Al1 As3 Ga2 (space group I4̄m2) ((001) biaxial strain, ε = -1.2%) was studied in MS2, where its energy relative to the unstrained cell equals 2.517 meV/atom and its mean in-plane stress, positive in tension equals -1.597 GPa.
Ag5Au2 (space group I4/mmm) (+2% biaxial strain in the (100) plane) was studied in SevenNet-l3i5 (machine-learned potential), where its energy relative to the unstrained cell equals 5.150 meV/atom and its mean in-plane stress, positive in tension equals 2.335 GPa.
Within PET-OMat-S (machine-learned potential), Ge1 Hf2 Pt1 (space group P2₁/m) ((001) biaxial strain, ε = +1.5%) is found to have an energy relative to the unstrained cell of 3.467 meV/atom and a mean in-plane stress, positive in tension of 2.314 GPa.
O1-NiO₂ (space group P3̄m1) (ε_[0001] = -3%, uniaxial) was studied in r²SCAN+D3(BJ), where its energy relative to the unstrained cell equals 1.205 meV/atom and its uniaxial stress, positive in tension equals -1.409 GPa.
Within PET-OMAD-S (machine-learned potential), La1 Lu1 O3 (space group P3m1) (ε_[112̄0] = +1.5%, uniaxial) (remark: doubtful: it relaxed to a cell whose proportions differ from the given one's by over 8%) is found to have an energy relative to the unstrained cell of 2.683 meV/atom and a uniaxial stress, positive in tension of 4.186 GPa.
Ni3 Se4 Tl2 (space group Fmmm) (+3.6% shear, axes [010] and [100]) was studied in BEEF-vdW, where its energy relative to the unstrained cell equals 1.097 meV/atom and its shear stress equals 0.423 GPa.
Within MEAM (force field), isoferroplatinum (FePt₃) (+1.6% biaxial strain in (001), no Poisson relaxation) (remark: not the ground state) is found to have an energy relative to the unstrained cell of 11.90 meV/atom and a mean in-plane stress, positive in tension of 8.026 GPa.
Within PET-OMAD-S (machine-learned potential), Bi2 O2 Te1 (space group I4/mmm) (+2.4% biaxial strain in (100), no Poisson relaxation) is found to have an energy relative to the unstrained cell of 11.56 meV/atom and a mean in-plane stress, positive in tension of 3.589 GPa.
N2 Sc1 Y1 (space group C2) (+2% biaxial strain in (010), no Poisson relaxation) was studied in MACE-MPA-0+D3(BJ) (machine-learned potential), where its energy relative to the unstrained cell equals 15.18 meV/atom and its mean in-plane stress, positive in tension equals 8.916 GPa.
Within PET-OMat-S (machine-learned potential), Mg1 Pb5 Se3 Te3 (space group P3m1) ((112̄0) biaxial strain, ε = -3%) is found to have an energy relative to the unstrained cell of 11.84 meV/atom and a mean in-plane stress, positive in tension of -2.136 GPa.
beta-cristobalite SiO₂ (space group I4̄2d) ((100) biaxial strain, ε = -2.4%) was studied in DFT-LDA, where its energy relative to the unstrained cell equals 5.030 meV/atom and its mean in-plane stress, positive in tension equals -2.669 GPa.
Within r²SCAN+rVV10, Hf1 S1 Se7 Sn3 (space group Cm) (uniaxially strained by +1% along [010], zero transverse strain) is found to have an energy relative to the unstrained cell of 0.969 meV/atom and a uniaxial stress, positive in tension of 1.187 GPa.
Mo2N (space group I41/amd) (+3.6% shear strain between [110] and [001]) was studied in MACE-MPA-0 (machine-learned potential), where its energy relative to the unstrained cell equals 2.501 meV/atom and its shear stress equals 1.856 GPa.
Pt1 Sn4 (space group Ccce) (uniaxially strained by +1% along [100], zero transverse strain) was studied in PET-OMat-S (machine-learned potential), where its energy relative to the unstrained cell equals 0.674 meV/atom and its uniaxial stress, positive in tension equals 0.898 GPa.
Within DFT (PBEsol), ordered Cd₀.₅Zn₀.₅Se₀.₈₇₅Te₀.₁₂₅ (space group Pmm2) (+3% shear, axes [001] and [100]) is found to have an energy relative to the unstrained cell of 2.006 meV/atom and a shear stress of 0.821 GPa.
3R graphite (C) (ε_[0001] = -1%, uniaxial) was studied in rev-vdW-DF2, where its energy relative to the unstrained cell equals 0.165 meV/atom and its uniaxial stress, positive in tension equals -0.424 GPa.